Compound; Symmetry; System; Theory; Remark; Result; experiment
K4PdP2S8; P-1, No. 2; Te atom occupying a S lattice site (site 4 of 4), 1 of 16 replaced; vdW-DF3-opt2; doubtful: it includes the strain energy of another functional's geometry; energy of substitution 1.1 eV; -
HfS2; R-3m; -; HSE06+D3; -; computed band gap 1.9 eV; HfS2 (P-3m1): band gap 1.96 eV
Hf3Zr2C2N3; R3m; Ta substituting for Zr (next to 6 N), 16.7% Ta; DFT (r2SCAN); -; D(E) averaged from about 0.4 eV below to about 0.4 eV above E_F 0.237 states/eV per atom; -
YSc4AlN6; Pm; -; AM05; -; computed energy separation between the highest filled and lowest empty states 0.139 eV; -
NbNiGe(001) surface; I4/mmm, No. 139; d_slab = 19.3 Å; HSEsol; doubtful: it includes the strain energy of another functional's geometry; E_surf 2.2 J m-2; -
MgHg4Se4Te; I-4m2; -; DFT (r2SCAN); -; average volume per atom 30 Å³/atom; -
Hf2RuAl3; P63/mmc; (10-10) surface, 13.6 Å film; DFT (r2SCAN); -; D(E) averaged from about 0.2 eV below to about 0.2 eV above E_F 0.716 states/eV per atom; -
Cr2Ga2SeS5; Cm, No. 8; -; vdW-DF2; -; total magnetic moment per atom 0.6 μB per atom; -
CoAgAl; I4mm, No. 107; -; HSE03; -; "D(E) averaged from about 0.2 eV below to about 0.2 eV above E_F 0.317 states/eV per atom; ⟨v_F⟩ 6.756 10⁵ m/s"; -
V2Ti2O7(010) surface; P-1, No. 2; d_slab = 5.0 Å; DFT (PBEsol); -; total magnetic moment per atom 0.4 μB per atom; -
HMnCl3; -; Cu substituting for Mn in a sheet, 1 in 6; TASK; not the ground state; "net μ_spin per cell 26 Bohr magnetons; maximum local spin moment 4.632 Bohr magnetons"; -
Mn2ZnC(11-20) surface; R-3m, No. 166; d_slab = 7.0 Å; PBEsol+DMFT; -; "largest lasting magnetic moment of any d shell in the paramagnetic regime 2.898 Bohr magnetons; largest instantaneous d-shell magnetic moment 3.191 Bohr magnetons"; -